{"compound": "AuPd3Sc4", "space_group": "R-3m", "method": "DFT-r2SCAN", "Drude plasma frequency [eV]": 5.63, "rms band velocity at the Fermi level [×10⁵ m/s]": 6.09, "ρλ [×10⁻¹⁶ Ω m²]": 9.82, "minimum plasma energy ħω_p [eV]": 5.46, "max. plasma freq. [eV]": 5.71, "product of bulk resistivity and mean free path (ρ0λ) along the optimal axis [×10⁻¹⁶ Ω m²]": 9.60}
{"compound": "CoRh2Al4", "space_group": "P4/mmm", "method": "DFT-r2SCAN", "Drude plasma frequency [eV]": 4.70, "rms band velocity at the Fermi level [×10⁵ m/s]": 5.63, "ρλ [×10⁻¹⁶ Ω m²]": 13.4, "minimum plasma energy ħω_p [eV]": 3.76, "max. plasma freq. [eV]": 5.11, "product of bulk resistivity and mean free path (ρ0λ) along the optimal axis [×10⁻¹⁶ Ω m²]": 11.8}